DFT results

* LaZrIr [P4/nmm]: DFT (r2SCAN) B_0 99 GPa
* K2AgP [Cmcm]: DFT (r2SCAN) B_0 25 GPa
* NaMn6(P3O10)(P2O7)2 [P21/m]: r2SCAN+U B_0 94 GPa
* Ta2S [Pbcm]: DFT-LDA B_0 175 GPa
* PdTe4 [Pmna]: r2SCAN+rVV10 B_0 41 GPa
* BaErCuS3 [Cmcm]: DFT (r2SCAN) B_0 61 GPa
* Nb5B6 [Cmmm]: DFT (r2SCAN) B_0 279 GPa
* SrGd2BeO5 [Pna21]: DFT (r2SCAN) B_0 143 GPa
* Co4Be3Ge [P4/mmm]: r2SCAN+rVV10 B_0 225 GPa
* TaWMo [Fmm2]: DFT (r2SCAN) B_0 264 GPa
* Ti6N [P-31m]: r2SCAN+rVV10 B_0 143 GPa
* TiNb2Si6 [C222]: DFT (r2SCAN) B_0 173 GPa
* Y3AlN [Pm-3m]: r2SCAN+rVV10 B_0 95 GPa
* Mg4HfN4 [P-1]: DFT (r2SCAN) B_0 118 GPa
* Ti3Co4Zn [R-3m]: DFT (r2SCAN) B_0 167 GPa
* HgInAlSe4 [I-4]: r2SCAN+rVV10 B_0 37 GPa
* Cr5SiB2 [I4/mcm], without spin polarization: DFT (r2SCAN) B_0 271 GPa
* GdCd3 [P63/mmc]: DFT (r2SCAN) B_0 61 GPa
* DyTaO4 [C2/c]: DFT (r2SCAN) B_0 169 GPa
* Cu2ZnSiTeS3 [P1]: r2SCAN+rVV10 B_0 79 GPa
* Rh6CuIn5 [Cmmm]: DFT (r2SCAN) B_0 175 GPa
* Cu3AlSe4 [I-42m]: DFT (r2SCAN) B_0 74 GPa
* Mg2CdTeSe2 [P63mc]: r2SCAN+rVV10 B_0 46 GPa
* Mo2RuB2 [P4/mbm]: DFT (r2SCAN) B_0 316 GPa